DFT results

* CaPtP(11-20) surface in #194, d_slab = 8.0 Å: HSE06 work function 3.96 eV
* CuAl6 in I4/mmm, (001) surface, 13.4 Å film: r²SCAN (remark: doubtful) work function 4.38 eV